* amorphous InGaZnO4, Zn atom (neighbours O at 1.97, 2.05, 2.05 and 2.09 Å; H at 1.72 Å; nearest metal In at 2.91 Å; 1.72 Å from the defect) at interstitial H (charge -1; as H on metal; nearest metals Zn at 1.7 Å, In at 1.8 Å, Zn at 2.8 Å, In at 2.8 Å and Ga at 2.9 Å): r2SCAN ΔSCF (remark: not checked against measurements; a learned potential made the glass; usually not the lowest form at this charge; without the cell's charged background, about 0.2 eV higher per unit of positive charge) core-electron binding energy shift ΔCEBE of Zn 2p from the Zn mean in the defect-free film -0.15 eV